First-principles data

Task: estimate the LAK on r²SCAN geometries result for GaAlAs2:Si (P-4m2, [Si] = 6.8×10²⁰ cm⁻³, 3.12% of As sites) (non-SOC calculation, ordered alloy host at its undoped r2SCAN lattice constants, periodic neutral impurity array) (remark: not checked against measurements).
Answer: valence band maximum relative to the Fermi level in the undoped crystal with the same hole density and a uniform neutralising background 0.185 eV